| Compound | Symmetry | Case | Functional | Remark | Result | experimental value |
|---|---|---|---|---|---|---|
| Y4Rh3Pd | P4/mmm | Ni substituting for Rh (site 3 of 3), 1 in 12 | MACE-MPA-0 (machine-learned potential) | - | substitution energy 0.9 eV | - |
| Fe₂Pd₂Ni₅ | C2/m | - | PBEsol | - | bulk modulus 210 GPa | - |
| Rb₂OsF₆ | Fm3̄m | - | PBEsol | - | net moment 0.2 μB per atom | - |
| CsCl-type TiCo | - | lithium-for-titanium substitution, on 1 of 16 sublattice sites | MACE-MPA-0 (machine-learned potential) | - | substitution energy 0.4 eV | - |
| Cs2MoBr6 | Fm-3m | S substituting for Br, 1 in 24 | r²SCAN | - | lattice constant a 10.83 Å; mean distance from the doped site to its nearest neighbour 2.116 Å; change in volume per atom 0.362 % | - |
| Sr₄Zn₃F₁₄ | P6̄2m | sulfur-for-fluorine substitution (site 4 of 4), on 1 of 28 sublattice sites | r²SCAN | - | calculated widest gap near the Fermi level 3.798 eV; calculated gap between filled and empty levels 1.214 eV | - |
| Hf₆VSb₂ | P31m | neutral hafnium-on-antimony antisite defect, supercell size: 27 atoms, reference: pure elements | MACE-MPA-0 (machine-learned potential) | - | defect formation energy 2.7 eV | - |
| BaAg₂HfSe₄ | I222 | - | PBEsol | - | calculated smallest direct gap 0.920 eV | - |
| Sc₂Ir₂O₇ | Fd3̄m | neutral vacancy on the oxygen sublattice (next to 4 Sc), supercell size: 44 atoms | HSE06 | - | density of states within about 0.4 eV of the Fermi level 0.321 states/eV per atom | - |
| NbPtGe | Pnma | - | HSE06 | - | volume 16 Å³ per atom | - |
| Bi₂Se₃ (100) | P2₁/m | thickness t = 7.2 Å | HSE06 | - | electron affinity 4.4 eV | - |
| TaIr₅Al₄ | P4/mmm | niobium-for-tantalum substitution, on 1 of 4 sublattice sites | r2SCAN+D3(BJ) | - | substitution energy 0.0 eV | - |
| Ti₈ZnSb₂ | C2/m | - | HSE12 | - | density of states within about 0.4 eV of the Fermi level 0.602 states/eV per atom | - |
| AgBr3 | R-3m | (11-20) surface, 12.5 Å film | r²SCAN | - | mean distance to the nearest neighbour 2.622 Å; distance between the film's outermost nuclei 10.81 Å; shortest distance between two atoms 2.556 Å | - |
| Zr₂WTi₂C₅ | R3m | tantalum-for-zirconium substitution (site 1 of 2), on 1 of 8 sublattice sites | HSE06 | - | density of states within about 0.4 eV of the Fermi level 0.197 states/eV per atom | - |
| CdZn₃S₃Te | P3m1 | neutral vacancy on the zinc sublattice (site 3 of 6), supercell size: 48 atoms, reference: pure elements | PBEsol | - | defect formation energy 3.1 eV | - |
| CoNiAl₃ (010) | Imm2 | thickness t = 3.6 Å | PBEsol | - | net moment 0.2 μB per atom | - |
| GaSb (001) | P4₂/mnm | thickness t = 6.5 Å | r²SCAN | - | electron affinity 4.8 eV | GaSb (F-43m): electron affinity = 4.06 eV (approximate value) |
| MgCu2P2O8 | P1 | neutral P-on-Cu antisite (site 2 of 2), 26-atom cell, from the pure elements | AM05 | doubtful: it includes the strain energy of another functional's geometry | defect formation energy -0.1 eV | - |
| CoNiCu₃ (112̄0) | R3m | thickness t = 3.7 Å | r²SCAN | - | density of states within about 0.2 eV of the Fermi level 0.582 states/eV per atom; spin polarisation near the Fermi level -46.67 %; largest spin moment on one atom 2.081 μB | - |
| Cd₄Hg₂S₅Te | C222 | neutral vacancy on the sulfur sublattice (site 1 of 3), supercell size: 24 atoms | evGW@r2SCAN | - | calculated widest gap near the Fermi level 2.103 eV; calculated gap between filled and empty levels 2.103 eV | - |
| Al₄Hf₂ZrC₆ | R3m | tin-for-aluminum substitution (site 3 of 4), on 1 of 16 sublattice sites | HSE03 | - | density of states within about 0.4 eV of the Fermi level 0.085 states/eV per atom | - |
| V₈Au (100) | I4/mmm | thickness t = 17.7 Å | r2SCAN+SOC | doubtful: a missing or small moment may come from starting with too little spin, or none | density of states within about 0.2 eV of the Fermi level 1.129 states/eV per atom | - |
| Gd₃Ag₃SiGe₂ | P6̄ | - | PBEsol | - | energy of formation -0.7 eV per atom | - |
| CaZn₂Si₂ (100) | I4/mmm | thickness t = 4.2 Å | vdW-DF3-opt2 | doubtful: it includes the strain energy of another functional's geometry | surface energy 1.0 J/m² | - |
| BaMg₂Ag₂Ga₂ | R3̄m | aluminum-for-gallium substitution, on 1 of 8 sublattice sites | r²SCAN | - | density of states within about 0.4 eV of the Fermi level 0.510 states/eV per atom | - |
| cubic Li₂S (110) | - | thickness t = 22.1 Å | PBEsol+D3(BJ) | - | ionization potential 5.4 eV | - |
| Ag₂ZrCl₆ | R3̄ | - | HSE06 | - | calculated smallest direct gap 3.941 eV | - |
| Rb2ZrCl2I4 | C2/m | (001) surface, 19.2 Å film | sX-LDA | - | ionization potential 6.2 eV | - |
| CrCo₂Zn₂ | I4/mmm | neutral vacancy on the zinc sublattice, supercell size: 25 atoms | PBEsol | - | density of states within about 0.4 eV of the Fermi level 0.833 states/eV per atom | - |
| CrW₇B₈ | C2 | - | PBEsol | - | density of states within about 0.4 eV of the Fermi level 0.371 states/eV per atom; energy of mixing from CrB and WB in the I41/amd structure 6.205 meV/atom | - |
| WHg2TlF6 | Immm | (001) surface, 9.7 Å film | HSE06 | doubtful: it includes the strain energy of another functional's geometry | surface energy 0.0 J/m² | - |